First-principles data

According to r2SCAN+U+rVV10, Cs5FeO4 [P21/c] has an electron mass (at 7° from the normal to the ab plane) of 0.46 m_e, an electron mass (along b) of 0.49 m_e and an electron mass (at 7° from a) of 0.50 m_e. At the r2SCAN level, CaHfP2O8 [C2/m, No. 12] shows an electron mass (along b) of 1.0 m_e, an electron mass (at 7° from c) of 1.7 m_e and an electron mass (at 7° from the normal to the bc plane) of 2.5 m_e. At the r2SCAN level, CdP4 [P21/c] shows an electron mass (at 26° from the normal to the bc plane) of 0.35 m_e and an electron mass (across that direction) of 0.77 m_e. According to r2SCAN+U, Ni4Li3SbO8 [C2/m, No. 12] has an electron mass (at 10° from c) of 0.47 m_e, an electron mass (along b) of 0.48 m_e and an electron mass (at 10° from the normal to the bc plane) of 0.52 m_e. At the r2SCAN level, TaAmNaKO5 [P4/nmm, No. 129] shows an electron mass (in the ab plane) of 7.5 m_e. According to r2SCAN, Ca2AcCuS4 [Cmcm] has an electron mass (along a) of 0.38 m_e, an electron mass (along b) of 0.57 m_e and an electron mass (along c) of 0.73 m_e. According to r2SCAN+U, CeBaO2Cl [P4mm, No. 99] has an electron mass (in the ab plane) of 0.67 m_e and an electron mass (along c) of 0.73 m_e. At the r2SCAN level, HgTl2F4 [Cmmm, No. 65] shows an electron mass (along b) of 0.53 m_e, an electron mass (along a) of 0.63 m_e and an electron mass (along c) of 0.73 m_e. According to r2SCAN+rVV10, InUBr6 [C2/m] has an electron mass (at 2° from c) of 1.8 m_e. At the r2SCAN+rVV10 level, C9H19AlN2 [Pmmn, No. 59] shows an electron mass (along a) of 3.0 m_e and an electron mass (along b) of 3.1 m_e. According to r2SCAN, Tl2Cu(SeO4)2·6H2O Tutton's salt has an electron mass (along a) of 41 m_e. At the r2SCAN level, OsK2Cs2O4 [C2/m, No. 12] shows an electron mass (along b) of 2.1 m_e, an electron mass (at 18° from the normal to the ab plane) of 3.3 m_e and an electron mass (at 18° from a) of 25 m_e.